Relaxed structures from a DFT study of the reaction Si2Cl6* → 2 SiCl3* on Si-terminated tetragonal MoSi2(112) precovered with 9.7 O per nm²

They can include metastable forms and reference structures, such as a clean host or a free molecule. Learned potentials proposed many of the starting structures, and made any amorphous part.

A slab (Mo24O12Si60), relaxed in rev-vdW-DF2 with the first 48 atoms held:
96
Lattice="12.8556 0 0 -3.222 9.6417 0 0 0 27.5" pbc="T T F"
Si 3.178 3.18 6
Si 9.606 3.18 6
Si -0.039 6.394 6
Si 6.389 6.394 6
Si 3.172 9.608 6
Si 9.6 9.608 6
Si 5.609 2.397 6.673
Si 12.036 2.397 6.673
Si 2.392 5.611 6.673
Si 8.82 5.611 6.673
Si -0.825 8.825 6.673
Si 5.603 8.825 6.673
Mo 1.581 1.583 7.321
Mo 8.009 1.583 7.321
Mo 4.793 4.797 7.321
Mo 11.22 4.797 7.321
Mo 1.576 8.011 7.321
Mo 8.004 8.011 7.321
Si 3.982 0.769 7.968
Si 10.41 0.769 7.968
Si 0.765 3.983 7.968
Si 7.193 3.983 7.968
Si 3.977 7.197 7.968
Si 10.404 7.197 7.968
Si 3.196 3.199 8.641
Si 9.624 3.199 8.641
Si -0.02 6.413 8.641
Si 6.407 6.413 8.641
Si 3.191 9.627 8.641
Si 9.619 9.627 8.641
Mo 5.597 2.385 9.289
Mo 12.024 2.385 9.289
Mo 2.38 5.599 9.289
Mo 8.808 5.599 9.289
Mo -0.836 8.813 9.289
Mo 5.591 8.813 9.289
Si 1.57 1.571 9.937
Si 7.997 1.571 9.937
Si 4.781 4.785 9.937
Si 11.209 4.785 9.937
Si 1.564 7.999 9.937
Si 7.992 7.999 9.937
Si 4 0.787 10.609
Si 10.428 0.787 10.609
Si 0.784 4.001 10.609
Si 7.212 4.001 10.609
Si 3.995 7.215 10.609
Si 10.423 7.215 10.609
Mo 3.175 3.203 11.218
Mo -0.028 6.396 11.217
Mo 6.382 6.415 11.182
Mo 3.19 9.61 11.246
Mo 9.627 3.2 11.284
Mo 9.628 9.635 11.297
Si 12.057 2.347 11.885
Si 5.562 8.775 11.916
Si 5.582 2.429 11.979
Si 2.374 5.556 11.975
Si 8.755 5.654 12.03
Si -0.777 8.78 12.057
Si 8.037 1.593 12.543
Si 4.845 4.904 12.515
Si 1.634 8.075 12.52
Si 8.039 8.051 12.52
Si 1.682 1.645 12.555
Si -1.618 4.899 12.57
Mo 7.192 4.009 13.084
Mo 10.375 0.734 13.166
Mo 4.075 0.793 13.156
Mo 0.756 3.956 13.213
Mo 3.926 7.231 13.217
Mo 10.407 7.276 13.171
Si 9.409 3.138 13.914
Si 11.776 2.574 14.304
Si -2.987 9.396 14.298
Si 5.729 8.662 14.429
Si 6.103 0.427 14.471
Si 2.201 5.883 14.541
Si 2.684 3.408 14.615
O 11.878 0.862 14.772
O 4.117 2.582 14.757
O 0.527 5.607 14.821
O 4.017 8.866 14.802
Si -0.438 9.154 14.773
O 5.736 7.014 14.89
Si 5.801 3.133 14.971
Si 6.682 5.553 15.027
Si -0.856 6.59 15.044
Si 9.526 6.131 15.109
O 1.411 0.272 15.374
O 6.376 1.653 15.56
O 2.91 4.749 15.576
O -0.099 7.882 15.795
O 8.072 6.067 15.866
O 5.866 4.44 16.023
O 10.864 5.844 16.081
